Calculated properties

- MnGeCl4 (C2/m), two-dimensional crystal, 2 layers: hybrid DFT (HSE06) maximum local spin moment 4.613 μ_B
- VNCl4 (P-1), O on the N site, 1 in 6: HSE06+D3(BJ) (remark: doubtful: differences from other cells or methods may come from unequal k-meshes, smearings or other settings) maximum local spin moment 0.854 μ_B